With DFT (r2SCAN), we obtain for a neutral V_In center (site 2 of 6) in AlGaIn₆P₈ (space group R3m, No. 160) (periodic cell with 48 atoms) a mean outward shift of the defect site's first shell of neighbours of -0.218 Å and a largest shift of a host atom of 0.262 Å.

With DFT (r2SCAN), we obtain for a neutral Sb-on-As antisite in Ga2Al2AsSb3 (space group Pmm2) (32-atom cell) a mean outward shift of the defect site's first shell of neighbours of 0.143 Å and a largest shift of a host atom of 0.157 Å.

With DFT (r2SCAN), we obtain for a neutral Ag-on-As antisite in Ag3AsSe4 (space group P-43m) (32-atom cell) a mean outward shift of the defect site's first shell of neighbours of 0.180 Å and a largest shift of a host atom of 0.180 Å.

With DFT (r2SCAN), we obtain for a neutral Al_Zn center in Al₂ZnCu₄Ti (space group P4/mmm, No. 123) (periodic cell with 32 atoms) a mean outward shift of the defect site's first shell of neighbours of -0.003 Å and a largest shift of a host atom of 0.012 Å.